* film of orthorhombic RuB₂(110) on orthorhombic SrBi₂Ta₂O₉(110): r²SCAN+rVV10 (remark: this method failed a lab check: work of separation) work of separation 1.42 J/m²
* film of orthorhombic TiSi(001) on cubic Ir(111): r²SCAN+rVV10 work of separation 4.57 J/m², smallest cross-interface atomic separation 2.30 Å, ΔΦ (TiSi relative to Ir) -1.68 eV
* film of monoclinic ScAl₃N₄(010) [wurtzite (11-20)] on tetragonal AlInP₂(100) [zincblende (110)]: r²SCAN+rVV10 work of separation 1.37 J/m², smallest cross-interface atomic separation 1.78 Å, interface dipole potential step ΔV -1.73 eV
* P63/mmc Cr2AlC(0001) on Fd-3m TiW(111) [bcc (111)]: r²SCAN+rVV10 work of separation 4.64 J/m², smallest cross-interface atomic separation 2.47 Å, ΔΦ (Cr₂AlC relative to TiW) 1.15 eV